First-principles data

Crystal	Space group	Method	net magnetization [Bohr magnetons per atom]
Ag₄HfTiSe₆	No. 143	r²SCAN+rVV10	0.00
Sr2AgInAsPH2	Pmna	DFT-r2SCAN	0.00